Simulation summary

r2SCAN+SOC predicts that a platinum atom occupying an iridium lattice site (Pt(Ir)) in tetragonal CaGe₂Ir₂ (space group No. 139) (1/10 substitution) has a mean density of states in a window of roughly ±0.4 eV centred on E_F of 0.284 states/eV per atom.
AM05 gives tetragonal Co₂CuTa₃ (space group No. 123) a mean density of states in a window of roughly ±0.4 eV centred on E_F of 1.011 states/eV per atom.
r²SCAN predicts that rhombohedral CrN₈Zr₇ (space group No. 166) has a mean density of states in a window of roughly ±0.4 eV centred on E_F of 0.310 states/eV per atom, a spin polarization near the Fermi level of -5.85 % and a maximum spin magnetic moment on a single atom of 2.376 Bohr magnetons.
r²SCAN gives Fe3PtPd2 (space group Cmmm) a mean density of states in a window of roughly ±0.4 eV centred on E_F of 0.599 states/eV per atom, a spin polarization near the Fermi level of -55.28 % and a maximum spin magnetic moment on a single atom of 3.196 Bohr magnetons.